Computed values

- wet-etch step in which HBr in water breaks the In-P bond of the InP cluster model In(OH)$_2$(H$_2$O)-PH$_2$, 3 extra explicit H2O, [preassociated etchant] = 1 M, via initial coordination of the entering group to the metal: DLPNO-CCSD(T)/CBS//B3LYP-D4 plus ωB97M-V/SMD solvation (remark: this method missed its lab check; the metal has fewer neighbors than in many solids, so may react far more easily than its film; the metal may hold too few waters; ωB97M-V's barriers on metals are below measured ones) Gibbs energy barrier at 25 °C (largest rise from the reactants or any minimum reached first) 93.7 kJ/mol, log10 of the Eyring rate per bond in s⁻¹ (25 °C, 1 mol/L of preassociated etchant) -3.6
- Cu migration along the fcc Rh Σ11 (113)[1$\bar{1}$0] symmetric tilt GB: RPBE (remark: the same calculation in r2SCAN missed its lab check) segregation energy from its most stable site in bulk Rh (negative if bound) -0.12 eV
- cobalt (space group Fm$\bar{3}$m), Cu_Co + O_i defect complex, separated by 3.05 Å, 3 host atoms adjacent to both, 6 Co around O, 108-site supercell: RPBE on rescaled r²SCAN geometries (remark: not checked against measurements) binding energy (positive if they attract) 0.072 eV
- wurtzite GaN (space group P63mc), Ca on Ga's site next to Mn on Ga's site, charge +1, spin 1, about Cs symmetry, nucleus: Ga with 4 N at 1.88 to 2.08 Å, 3.31 Å from the atom with the most spin, mean of 2 alike: HSE (remark: the isotropic part lacks core polarization) isotropic ⁶⁹Ga hyperfine coupling a 23.5 MHz, axial ⁶⁹Ga hyperfine coupling b (A∥ = a + 2b) 1.35 MHz